At the r2SCAN level, ZrNiSi$_{2}$ (space group Cmcm) shows a density of states within about 0.2 eV of the Fermi level of 0.198 states/eV per atom, a shear modulus (Hill average) of 78.62 GPa, a Young's modulus (Hill average) of 204.2 GPa, a Poisson's ratio (Hill average) of 0.299, a longitudinal speed of sound in a polycrystal of 6.822 km/s and a transverse speed of sound in a polycrystal of 3.654 km/s.

According to r2SCAN, Zr$_{2}$WSi$_{2}$ (space group P4/mbm) (+1.6% (001) biaxial strain) has a density of states within about 0.2 eV of the Fermi level of 0.303 states/eV per atom, an energy relative to the unstrained cell of 9.438 meV/atom and a mean in-plane stress, positive in tension of 5.396 GPa.

At the PBEsol+SOC level, TiOsFeAl (space group F-43m) shows a density of states within about 0.2 eV of the Fermi level of 0.853 states/eV per atom, a largest spin moment on one atom of 0.780 μB and a largest orbital moment on one atom, in size of 0.073 μB.

According to PBEsol, Mn$_{2}$IrCo$_{2}$PdGa$_{2}$ (space group P-4m2) has a density of states within about 0.2 eV of the Fermi level of 0.389 states/eV per atom, a spin polarisation near the Fermi level of 60.44 % and a largest spin moment on one atom of 3.124 μB.

According to LAK, Na$_{2}$CuSnCl$_{6}$ (space group R3) (under 2 GPa pressure) has a density of states within about 0.2 eV of the Fermi level of 0.208 states/eV per atom.

According to MS-PBEl, V$_{6}$SnSb (space group Pm-3) (remark: doubtful: the cells may be in different spin or electronic states, so their differences needn't come from the stated change) has a density of states within about 0.2 eV of the Fermi level of 1.004 states/eV per atom.

According to v2-sregTM, Co$_{4}$PtPd$_{2}$Ni$_{3}$ (space group P4mm) (under 5 GPa pressure) has a density of states within about 0.2 eV of the Fermi level of 0.980 states/eV per atom, a spin polarisation near the Fermi level of -63.94 % and a largest spin moment on one atom of 1.879 μB.

At the LDA level, Mg$_{4}$RuCu$_{3}$ (space group P4/mmm) shows a density of states within about 0.2 eV of the Fermi level of 0.577 states/eV per atom.

At the vdW-DF3-opt1 level, CaLaGaPb (space group Amm2) shows a density of states within about 0.2 eV of the Fermi level of 0.590 states/eV per atom and a mean Fermi velocity of 3.051 10⁵ m/s.

According to WC, YNiMn (space group Pmma) has a density of states within about 0.2 eV of the Fermi level of 1.216 states/eV per atom.

According to PBEsol+D3(BJ)+SOC, WGe$_{2}$ (tungsten digermanide) (space group I4/mmm) (-2.4% (110) biaxial strain) has a density of states within about 0.2 eV of the Fermi level of 0.229 states/eV per atom and a mean Fermi velocity of 4.336 10⁵ m/s.

According to PBEsol, MnAgCuAl (space group F-43m) (+2% (001) biaxial strain) has a density of states within about 0.2 eV of the Fermi level of 0.341 states/eV per atom, a mean Fermi velocity of 7.622 10⁵ m/s, a spin polarisation near the Fermi level of -7.85 %, a largest spin moment on one atom of 3.529 μB, a magnetocrystalline anisotropy (positive for an easy axis) of 0.001 meV/atom and a magnetocrystalline anisotropy per volume (positive for an easy axis) of 0.016 MJ/m³.